Calculated properties

Cd substituting for Sn (next to 3 Au and 1 Sb) in Au2Sn2Sb (Cmc21) (1 in 12) was studied in r²SCAN, where its substitution energy equals -0.3 eV.

Within HSE06, the (11-20) surface of CsRbO (R3m) (8.2 Å film) is found to have a calculated electronic band gap of 1.4 eV.

Within PBEsol, an Ag₂CaGe₂(100) slab (I4/mmm) (4.3 Å film) is found to have a surface formation energy of 1.0 J m-2.

Within r²SCAN, a neutral C vacancy (next to 6 V) in V3MnGa2C2 (P3m1) (32-atom cell, from the pure elements) is found to have an energy of formation of 2.8 eV.

Within r²SCAN, Ru is found to have a density of states N(E) averaged over approximately EF ± 0.2 eV of 0.781 states/eV per atom and a mean Fermi velocity ⟨vF⟩ of 6.707 10⁵ m/s.

Within PBEsol, As replacing Si in ZnAg₂SiO₄ (Pc) (1 in 4) is found to have a substitution energy of 4.8 eV.

A neutral Ir vacancy (site 1 of 2) in VCrIr6 (P-6m2) (24-atom cell) was studied in optB86b-vdW, where its density of states N(E) averaged over approximately EF ± 0.4 eV equals 0.732 states/eV per atom.

Within PBEsol, the (100) surface of CrRh2Co (I4/mmm) (7.4 Å film) (remark: doubtful) is found to have a density of states N(E) averaged over approximately EF ± 0.2 eV of 1.601 states/eV per atom, a spin polarization near the Fermi level of 4.99 % and a largest atomic spin magnetic moment of 2.149 μ_B.